AM05 gives Li2TaNbO6 (R3) a hole conductivity effective mass (directional harmonic mean) of 2.005 mₑ.
DFT-PBE predicts that cubic ordered Sr0.875Ca0.125TiO3 (Pm-3m, cubic) ((111)-plane biaxial strain: +1%, cell clamped out of plane) (remark: doubtful) has a hole conductivity effective mass (directional harmonic mean) of 1.191 mₑ.
PBE+U predicts that monoclinic ordered Mg0.5Zn0.5WO4 (P2, monoclinic) (remark: doubtful) has a hole conductivity effective mass (directional harmonic mean) of 2.276 mₑ.
DFT-PBE gives monoclinic ordered Ge0.25Si0.75O2 (C2, monoclinic) (at the lattice parameters of SnSi3O8) a hole conductivity effective mass (directional harmonic mean) of 2.463 mₑ.
revPBE predicts that hexagonal SiO2 (P6322, hexagonal) ((0001) plane strained biaxially by +2.4%) (remark: doubtful) has a hole conductivity effective mass (directional harmonic mean) of 1.597 mₑ.
rev-vdW-DF2 gives trigonal WSSe (P3m1, trigonal) ((0001) plane strained biaxially by +0.8%) a hole conductivity effective mass (directional harmonic mean) of 0.878 mₑ, a strain-induced change in total energy of 1.961 meV/atom and an average of the two in-plane principal stresses (tension taken as positive) of 1.988 GPa.
WC predicts that MgCdZn2Si2O8 (C2) (-1% biaxial strain in the (010) plane) (remark: doubtful) has a hole conductivity effective mass (directional harmonic mean) of 4.316 mₑ.
DFT-PBE predicts that orthorhombic Ba3B2As4 (P212121, orthorhombic) ((010) plane strained biaxially by +1%) has a hole conductivity effective mass (directional harmonic mean) of 1.528 mₑ.
BLYP predicts that rhombohedral ordered K0.5Li0.5NbO3 (R3, rhombohedral) has a hole conductivity effective mass (directional harmonic mean) of 1.850 mₑ.
PW91 gives orthorhombic ordered Ge0.25Sn0.75O2 (Pmmm, orthorhombic) (remark: doubtful: the gap is so narrow that the bands may be inverted) a hole conductivity effective mass (directional harmonic mean) of 1.608 mₑ.
SCAN predicts that LaBiAl2O6 (I-42m) (at 1.5 GPa) (remark: doubtful) has a hole conductivity effective mass (directional harmonic mean) of 1.233 mₑ.
PBE+D3(BJ) predicts that trigonal ordered W0.5Mo0.5SSe (P3m1, trigonal) (external pressure of 2 GPa) has a hole conductivity effective mass (directional harmonic mean) of 0.714 mₑ.